r2SCAN with HSE06 band edges gives the point defect C(i) in monoclinic HfZrO4 (hafnium zirconium oxide) (space group P21, no. 4) (alloy with ordered site occupancies) (remark: a lower state may be missing; an unsure finite-size correction; such peaks were too low in GaN) a luminescence peak if a centre of charge +4 captures an electron radiatively of 1.34 eV. harmonic transition-state theory on optB88-vdW//rev-vdW-DF2 gives AlH3I(ads) → AlH3(ads) + I(ads) on Al-terminated Al3Ta(110) (remark: the same calculation in rev-vdW-DF2 missed its lab check on barriers) a lg(k_fwd/s⁻¹) at 200 °C of 11.8, a lg(k_fwd/s⁻¹) at 300 °C of 12.0, a lg(k_fwd/s⁻¹) at 400 °C of 12.2 and a log10 of the reverse rate constant in s⁻¹ at 300 °C, per site at unit coverages of 10.6. transition-state theory with Eckart tunneling on r2SCAN-D4//ωB97X-D3(BJ) predicts that the gas-phase reaction Si(CH3)3(OCH3) + Si(OH)2(OSiH3)2 → Si(CH3)3(OSi(OH)(OSiH3)2) + CH3OH (second reactant: a molecular model of a geminal silanol; surface modeled: silica) (remark: not checked against measurements) has a log10(k_∞/cm³ molecule⁻¹ s⁻¹) at 100 °C of -30.0, a log10(k_∞/cm³ molecule⁻¹ s⁻¹) at 200 °C of -27.3, a log10(k_∞/cm³ molecule⁻¹ s⁻¹) at 300 °C of -25.5 and a log10(k_∞/cm³ molecule⁻¹ s⁻¹) at 400 °C of -24.2. PBE0-D3(BJ)//ωB97X-D3(BJ) predicts that gaseous ZrBr2 (name: zirconium dibromide) (remark: the singlet is spin-contaminated, so the true gap is probably about twice this) has a ΔE(triplet → singlet) excluding zero-point energy of 0.17 eV. a collision-limit estimate on PBE0-D3(BJ) gives the gas-phase reaction Zn(NHMe)2 → Zn(NHMe) + NHMe (remark: not checked against measurements) an upper-limit estimate of log10(k_∞ / s⁻¹) at T = 200 °C of -14.1, an upper-limit estimate of log10(k_∞ / s⁻¹) at T = 300 °C of -8.2 and an upper-limit estimate of log10(k_∞ / s⁻¹) at T = 400 °C of -4.1. HSE06 (relaxed in HSE06) + transition-state theory with r2SCAN prefactors gives interstitial hydrogen in amorphous indium gallium oxide (In:Ga = 1:5) (simulation cell of 180 atoms, sample ID 1) (remark: a learned potential made the glass; the activation energy is too high, to judge by measurements) a defect diffusivity at 100 °C in charge state +1, as log10(D in cm²/s) of -20.4, a defect diffusivity at 200 °C in charge state +1, as log10(D in cm²/s) of -16.4, a defect diffusivity at 300 °C in charge state +1, as log10(D in cm²/s) of -13.7 and a defect diffusivity at 400 °C in charge state +1, as log10(D in cm²/s) of -11.9. ωB97M-V//ωB97X-D3(BJ) gives the gas-phase dissociative electron attachment e⁻ + FeF(CO)3 → FeF(CO)2⁻ + CO (remark: not checked against measurements; a ground state's spin is unsure; spin-contaminated) a thermochemical threshold at 0 K of -0.93 eV. RPBE-D3//r2SCAN+rVV10 gives AlMe2Cl adsorbed on a free monolayer of MoS2 (coverage 0.72 per nm², intact) (remark: not checked against measurements) an adsorption energy relative to half a free dimethylaluminum chloride molecule, [AlMe2Cl]2 of -0.05 eV. TASK gives H_i near the HfO2/SiO2/Si0.5Ge0.5(001) interface (Si0.5Ge0.5 strained to Si) (6.7 Å into the Si0.5Ge0.5 from interface 1, the upper (001) face of Si0.5Ge0.5 against SiO2, bonded to 1 Ge + 1 Si at charge +1, bonded to 1 Si at charge -1) (remark: one site in one model; one charge is only metastable; the same calculation in HSE06 missed its lab check) an E_t − E_v (0/-1), Si0.5Ge0.5 of -0.06 eV. RPBE-D3//r2SCAN+rVV10 predicts that InEt3 adsorbed on hydroxylated wurtzite ZnO(0001), with 5.6 bridging OH per nm² (coverage 0.92 per nm², reacted: split into InC4H10 (on O) and C2H5 (on Zn), 1 In-C bond opened) (remark: not checked against measurements; the slab has an unscreened polarization field; other products may be lower) has an energy of reactive adsorption from the gas phase, negative for exothermic adsorption of -2.57 eV. DLPNO-CCSD(T)/CBS//B3LYP-D4 plus ωB97M-V/SMD solvation predicts that the breaking of the Si-O bond in Si(OH)2F-OH with HF2⁻ as the aqueous etching species (plus 3 explicit H2O, etchant conc. 1 M, proceeding associatively) (remark: this method missed its lab check) has a complexation free energy at 25 °C (reactant complex minus separated reactants) of 6.8 kJ mol⁻¹, a Gibbs free energy of the first transition state (Si-F bond formation and H transfer) relative to the separated reactants at 25 °C of 35.6 kJ mol⁻¹, a ΔG for forming the first intermediate, an adduct, from the separate reactants at 25 °C of 3.8 kJ mol⁻¹, a relative Gibbs energy of TS2 (2 H transfers, 25 °C, separated reactants = 0) of 30.8 kJ mol⁻¹, a Gibbs free energy of the second intermediate (adduct) relative to the separated reactants at 25 °C of 21.2 kJ mol⁻¹ and a G_rel of the 3rd TS (Si-O bond-breaking step, T = 25 °C, zero at isolated reactants) of 26.5 kJ mol⁻¹. r2SCAN+rVV10 gives the reaction OH* + APTES → C9H22NO3Si* + H2O (APTES = (3-aminopropyl)triethoxysilane) on amorphous SiO2 film surface with an areal OH density of 4.1/nm² (1.45 nm² supercell) (remark: one patch of a glass that a learned potential made; the slab has a lower form) a QTAIM charge of the reacting Si atom at the transition state of 3.30 e, a QTAIM charge of the reacting O atom at the transition state of -1.30 e, a QTAIM charge of the reacting N atom at the transition state of -1.49 e and a QTAIM charge of the reacting H atom at the transition state of 0.57 e. RPBE//r2SCAN+rVV10 predicts that the reaction HF(g) → HF(surface, split or whole) on fluorinated bixbyite In2O3(111), with 3.4 bridging F per nm², after adsorbing 0.6 HF per nm² (1.78 nm² cell) (remark: not checked against measurements) has an average reaction energy from zero to this coverage of -0.67 eV. r2SCAN-D4//ωB97X-D3(BJ) predicts that gaseous CoCl2(OH) (name: dichloro(hydroxo)cobalt) (remark: not checked against measurements; not a one-electron transition, so may not be a spectrum's first strong band) has a VDE (anion) of 3.65 eV. r2SCAN-D4//PBE0-D3(BJ) gives the gas-phase reaction GaMe3(NH2Me) → GaMe3 + MeNH2 (remark: this method missed its lab check) a DH_298 (bond dissociation enthalpy) of 80.8 kJ mol⁻¹. ωB97M-V/SMD//B3LYP-D4 with 12 explicit outer waters plus a DLPNO-CCSD(T) correction found without them predicts that the aqueous equilibrium [WO3(OH)]⁻ + HF + H2O ⇌ [WO2F(OH)2(H2O)]⁻ (remark: not checked against measurements, and ωB97M-V/SMD's mean absolute error on binding constants is 1.8 log units) has a logarithm of the equilibrium constant (log_10 K) at 25 °C of 4.1. PBEsol + transition-state theory with r2SCAN vibrations gives the Si vacancy on Ru/Si-terminated CsCl-type RuSi(110) (ideal cut) (remark: the same calculation in r2SCAN missed its lab check on pure metals' adatoms) a lg D_defect (D in cm²/s, 300 °C, ⊥ [001]) of -19.3, a log10 of the surface-layer thickness–diffusivity product for mass transport (δD, cm^3 s^-1), 100 °C, across [001], at exact stoichiometry of -69.7, a log10 of the surface-layer thickness–diffusivity product for mass transport (δD, cm^3 s^-1), 300 °C, across [001], at exact stoichiometry of -48.7 and a log10 of the surface-layer thickness–diffusivity product for mass transport (δD, cm^3 s^-1), 400 °C, across [001], at exact stoichiometry of -42.8. CCSD(T)//ωB97X-D3(BJ) predicts that the gas-phase ion-pair formation e⁻ + NMe3 → NMe2⁺ + CH3⁻ + e⁻ (parent molecule: trimethylamine) (remark: not checked against measurements; a ground state's spin is unsure; the ion is taken intact, though it has a lower isomer) has a thermochemical threshold at 0 K of 12.19 eV. r2SCAN on r2SCAN+rVV10 geometries gives a C atom (bonded to 3 H and N; one of 8 alike) of intact adsorbed Hf(NMe2)4 on clean (0001) surface of ruthenium (at a coverage of 0.99/nm²) a Bader charge on C in the ground state of 0.31 e, a Bader atomic charge q(C) in the core-hole final state, hole charge counted of -0.81 e, an adsorbate's uptake of Bader electrons in response to core ionisation (overstates the charge transfer) of 0.59 and a range of initial-state C 1s core-level shifts among like atoms (max − min) of 0.51 eV. RPBE//rev-vdW-DF2 predicts that SiO adsorbed on Si-terminated Mo3Si(110) (remark: the same calculation in rev-vdW-DF2 missed its lab check) has an adsorption energy, with more negative values meaning stronger binding of -2.16 eV and an E_form (ref. H2O(g), SiH4(g), H2(g)) of -0.80 eV. r2SCAN with semicore states predicts that an O atom (bonded to 4 In at 2.09 to 2.17 Å) in a-In-Zn-O (cation ratio In:Zn = 2:1) (quenched, defect-free, sample ID 2) (remark: such values missed their lab check; a learned potential made the glass) has a NQCC C_Q for ¹⁷O of 0.75 MHz. PBEsol (partly with r2SCAN force constants) + T-matrix and Boltzmann transport gives the point defect Er(Ga) in rhombohedral ZnInGaO4 (zinc indium gallium oxide) (space group R3m, no. 160) (ordered approximant, 1×10²⁶ neutral defects/m³) (remark: the same calculation in r2SCAN missed its lab check; the real, disordered material conducts heat much less well) a mean phonon scattering rate at 0.5 THz due solely to defect-induced IFC changes of 0.0035 ns⁻¹, a mean phonon scattering rate at 1 THz due solely to defect-induced IFC changes of 0.061 ns⁻¹, a mean phonon scattering rate at 1.5 THz due solely to defect-induced IFC changes of 0.38 ns⁻¹, a mean phonon scattering rate at 2 THz due solely to defect-induced IFC changes of 2.8 ns⁻¹, a mean phonon scattering rate at 3 THz due solely to defect-induced IFC changes of 23 ns⁻¹ and a mean phonon scattering rate at 4 THz due solely to defect-induced IFC changes of 36 ns⁻¹. r2SCAN+rVV10 predicts that the reaction Cl* + H* → HCl(g) (recombinative desorption) at the two atoms of one dimer (Si-Cl and Si-H) on otherwise H-covered Si0.5Ge0.5(001)-2×1 (2.46 nm² cell) (remark: not checked against measurements; one random arrangement of the alloy) has an energy change of reaction, final state = separated products of 3.02 eV. ωB97M-V with measured sublimation enthalpies and rev-vdW-DF2's formation energy of the solid gives the reaction Ru(acac)3(g) + 6 Al(CH3CH(CH2)CH3)3(g) → RuAl6(s) + Hacac(g) + 2 CH3CHCHC(CH3)O(g) + 18 CH3C(CH2)CH3(g) + 11/2 H2(g) + 2 H2O(g) (Hacac: acetylacetone (enol), acac: acetylacetonate) (remark: this method missed its lab check) a reaction enthalpy ΔH at T = 298 K of 9.06 eV.